Calculated properties

* Cl adsorbed on the Si-terminated (112) surface of tetragonal MoSi2 with 9.7 preadsorbed F atoms per nm², periodic surface cell of 1.24 square nanometres: rev-vdW-DF2 (remark: the surface itself rearranges; the layer rearranges into a higher form than its reference, and a lower one may exist; may include a further rebuilding of the surface) Bader charge on the adsorbate (net) -0.69 e, work function shift upon adsorption 0.06 eV, upper end of the adsorbate's harmonic vibrational spectrum 337 cm-1
* gallium nitride (GaN), point defect N_i, overall spin moment 2 μB when the defect charge is +1, 1 μB when it is 0: HSE06 (+1/0) donor level above the valence band 2.00 eV, (+1/0) donor level below the conduction band 1.21 eV